With r2SCAN+rVV10, we obtain for the band of the bend of NH bonded to two Si (the 3rd highest in wavenumber of 3 such; one mode per cell) at the reacting site after the step N-H* + HfBr4 → N-HfBr3* + HBr on β-Si$_3$N$_4$(0001) (NH$_2$: 6.0 nm⁻², NH: 6.0 nm⁻²) (1.5 nm² surface cell) (remark: the product may have lower forms) a contribution of the assigned motion to the band of 59 %.
With r2SCAN+rVV10, we obtain for the band of the wag of SH2 bonded to Zn (mixed with the rock of SH2 bonded to Zn; the higher in wavenumber of 2 such; one mode per cell) at the reacting site before the step S-H* + HfCl4 → S-HfCl3* + HCl on zinc-blende ZnS(110), with one H2S for each top Zn, a third of them split into SH and H (1.2 nm² cell) a contribution of the assigned motion to the band of 67 %.
Calculations on the band of the symmetric stretch of H bonded to Mo and Si (mixed with the antisymmetric stretch of H bonded to Mo and Si; one mode per cell) at the reacting site after the step SiH3* → SiH2* + H* (earlier: SiH4 dissociates at its bond to H) on bare Mo(110) surface (1.1 nm² surface cell) with r2SCAN+rVV10 (remark: the product may have lower forms) yield a contribution of the assigned motion to the band of 67 %.
Calculations on the band of the bend of OH bonded to Al (mixed with the antisymmetric Al-O stretch of OH bonded to three Al; the lower in wavenumber of 2 such; one mode per cell) at the reacting site before the step O-H* + HfCl4 → O-HfCl3* + HCl on amorphous Al2O3 with 7.2 OH per nm² (1.1 nm² cell) with r2SCAN+rVV10 (remark: one small patch, and a learned potential made the glass; other bonds also changed, which the equation doesn't show; less sure, as it couples to atoms that were held) yield a contribution of the assigned motion to the band of 54 %.
With r2SCAN+rVV10, we obtain for the band of the Hf-Cl stretch of Cl bonded to Hf (mixed with the antisymmetric Hf-O stretch of OH bonded to two Hf; the higher in wavenumber of 2 such; one mode per cell) at the reacting site after the step O-HfCl3* + H2O → O-HfCl2(OH)* + HCl (earlier: HfCl4 binds at O-H and loses Cl as HCl) on amorphous HfO2 with 6.7 OH per nm² (1.2 nm² cell) (remark: one small patch, and a learned potential made the glass; the product may have lower forms; less sure, as it couples to atoms that were held) a contribution of the assigned motion to the band of 64 %.
With r2SCAN+rVV10, we obtain for the band of the rock of CH3 bonded to Si (mixed with the antisymmetric Si-C stretch of CH3 bonded to Si; the 3rd highest in wavenumber of 3 such; 2 modes per cell) at the reacting site before the step O-SiMe3* + MoO2Cl2 → O-MoO2Cl* + SiMe3Cl (earlier: SiMe3(NMe2) binds at O-H and loses NMe2 as HNMe2) on α-cristobalite SiO$_2$(101) surface with 4.9 single silanol groups per nm² (1.6 nm² surface cell) (remark: less sure, as it couples to atoms that were held) a contribution of the assigned motion to the band of 64 %.
Calculations on the band of the up-and-down vibration of H bonded to three Ru (mixed with the in-plane vibration of H bonded to three Ru; 3 modes per cell) at the reacting site before the step SiH2* → SiH* + H* (earlier: SiH4 dissociates at its bond to H, then the fragment gives H to the face) on bare Ru(0001) surface (1.0 nm² surface cell) with r2SCAN+rVV10 (remark: one H had left the Si atom beforehand, which the equation doesn't show) yield a contribution of the assigned motion to the band of 76 %.
Calculations on the band of the in-plane vibration of H bonded to three W (mixed with the up-and-down vibration of H bonded to three W; the higher in wavenumber of 2 such; one mode per cell) at the reacting site after the step EtSH → SEt* + H* (EtSH dissociates at a bond to H) on bare W(110) surface (1.1 nm² surface cell) with r2SCAN+rVV10 (remark: the product may have lower forms) yield a contribution of the assigned motion to the band of 72 %.
Calculations on the band of the bend of CH bonded to two C and Ru (mixed with the C-C stretch of CH bonded to two C and Ru; the 3rd highest in wavenumber of 6 such; 2 modes per cell) at the reacting site after the step RuCp2 → Ru(C5H5)* + C5H5* on bare Ta(110) surface (1.2 nm² surface cell) with r2SCAN+rVV10 (remark: the product may have lower forms) yield a contribution of the assigned motion to the band of 78 %.
Calculations on the band of the skeletal bend at N bonded to two C and two Rh (mixed with the rock of CH3 bonded to N; symmetric Rh-N stretch of N bonded to two C and two Rh; one mode per cell) at the reacting site after the step SiMe3(NMe2) → SiMe3* + NMe2* on bare Rh(111) surface (1.0 nm² surface cell) with r2SCAN+rVV10 (remark: the product may have lower forms) yield a contribution of the assigned motion to the band of 50 %.
With r2SCAN+rVV10, we obtain for the band of the twist of CH2 bonded to C and Ir (mixed with the bend of CH bonded to two C and Pt; one mode per cell) at the reacting site after the step Pt(MeCp)Me3 → C9H15Pt* + H* (Pt(MeCp)Me3 dissociates at a C-H bond of the ring's methyl) on Ir(111) surface with a (2×2) overlayer of O in fcc hollows at 0.25 ML coverage (1.0 nm² surface cell) (remark: the product may have lower forms) a contribution of the assigned motion to the band of 49 %.
Calculations on the band of the bend of OH bonded to two Zr (mixed with the antisymmetric Zr-O stretch of OH bonded to two Zr; the 4th highest in wavenumber of 4 such; one mode per cell) at the reacting site after the step O-H* + HfCl4 → O-HfCl3* + HCl on hydroxylated (001) face of monoclinic-phase ZrO$_2$ with bridge-bonded OH at an areal density of 7.5 nm⁻² (1.1 nm² surface cell) with r2SCAN+rVV10 (remark: the product may have lower forms; less sure, as it couples to atoms that were held) yield a contribution of the assigned motion to the band of 44 %.
With r2SCAN+rVV10, we obtain for the band of the rock of GeH2 bonded to two Ge (mixed with the rock of GeH2 bonded to Ge; one mode per cell) at the reacting site after the step Ge2H6(g) → Ge2H5* + H* (at neighbouring atoms of two dimers in one row (bare Si and bare Ge)) on clean (2 × 1) Si(001) surface (2.4 nm² surface cell) (remark: the product may have lower forms; less sure, as it couples to atoms that were held) a contribution of the assigned motion to the band of 57 %.
Calculations on the band of the torsion of CH3 bonded to C (mixed with the skeletal bend at N bonded to two C and Si; one mode per cell) at the reacting site before the step O-H* + O-SiH2(NEt2)* → (O)2SiH2* + HNEt2 (earlier: SiH2(NEt2)2 binds at O-H and loses NEt2 as HNEt2) on amorphous InGaZnO$_4$ with 6.9 OH/nm² (1.2 nm² surface cell) with r2SCAN+rVV10 (remark: one small patch, and a learned potential made the glass) yield a contribution of the assigned motion to the band of 38 %.